First-principles data

When ScFe₄Ga (space group F4̄3m) is calculated with PBEsol+DMFT, the highest long-lived on-site d-electron moment in the paramagnetic (PM) phase is 1.440 μB and the maximum equal-time d-shell moment is 2.203 μB.
We ran HSE on the (110) face of Ir₂PdGa₃ (space group P4/mmm) (6.2-Å-thick slab) and found that its work function φ is 4.81 eV.
When the (101) face of Ba₈Mg (space group I4/mmm) (9.0-Å-thick slab) is calculated with GGA-PBEsol, the surface energy per unit area is 0.40 J/m².
We ran r²SCAN on Ca on the Fe site (next to 4 Fe and 4 Ge) in D03 Fe₃Ge (substitution level 1/24) and found that its lattice parameter a is 5.851 Å, its average nearest-neighbor distance at the 8-coordinate dopant site is 2.722 Å and its ΔV/V (per-atom volumes) is 5.221 %.
When Ge on the Sb site in Sr₂Rh₅Sb₄ (space group Fmmm) (substitution level 1/12) is calculated with r2SCAN+SOC (remark: doubtful: a reported test of magnetic order or of stability may not show what is said of it), the DOS within ~0.4 eV of EF is 0.489 states/eV per atom.
We ran GGA-PBEsol on Mg2SnSiAs4 (space group I-4) and found that its average electron effective mass is 0.09 m0.
When a neutral Si-on-Li antisite in Li₂IrSi₃ (space group P6₃/mmc) (36 atoms/cell) is calculated with r²SCAN, the mean radial displacement of the defect's first coordination shell (positive outward) is -0.003 Å and the largest atomic shift in the host crystal is 0.295 Å.
When the (010) face of Pb₄SnSTe₄ (space group Cm) (4.6-Å-thick slab) is calculated with HSE, the valence band maximum below the vacuum level is 4.99 eV.
We ran GGA-PBEsol on Pb substituting for Ti in Ti3Sn (space group Pm-3m) (1 in 24) and found that its DOS within ~0.4 eV of EF is 1.344 states/eV per atom.
When a (0001) film of CoCu₄ (parent-cubic {111} orientation, with a thickness of about 10 Å) is calculated with GGA-PBEsol, the DOS within ~0.2 eV of EF is 0.563 states/eV per atom, the spin polarisation near the Fermi level is -37.05 % and the maximum local spin moment is 1.488 μB.
We ran r²SCAN on PtSi₂ (space group Pnnm) and found that its volume is 16.0 Å³ per atom.
We ran r²SCAN on the (100) face of LaAu₂GaSn (space group P4/nmm) (4.5-Å-thick slab) and found that its avg. NN distance rNN is 2.711 Å, its film thickness (nucleus to nucleus) is 3.175 Å and its minimum distance between any two atoms is 2.534 Å.
We ran GGA-PBEsol on FeCo₃Pd₂ (space group P3m1) and found that its DOS within ~0.2 eV of EF is 0.953 states/eV per atom, its spin polarisation near the Fermi level is -64.76 % and its maximum local spin moment is 2.623 μB.
When a neutral Cu monovacancy (6-fold site) in LaCu₅ (space group F4̄3m) (24-atom cell, La-rich growth conditions) is calculated with SevenNet-l3i5 (machine-learned potential), the E_f is 0.50 eV.
When CsCl-type RuSi (space group Pm-3m) is calculated with rMS-RPBEl, the DOS within ~0.4 eV of EF is 0.145 states/eV per atom.
We ran AM05 on In on the Mg site in Mg₂Pd₈Zn (space group Cmmm) (substitution level 1/6) (remark: doubtful: it includes the strain energy of another functional's geometry) and found that its substitution energy E_sub is 0.00 eV.